PdSi7O16 (space group C2) was studied in r2SCAN0, where its calculated least direct gap equals 2.84 eV, its density equals 2.58 g/cm³ and its energy above competing phases equals 189 meV/atom.
CaZn2F6 (space group Pbcn) was studied in HSE06, where its calculated least direct gap equals 6.96 eV.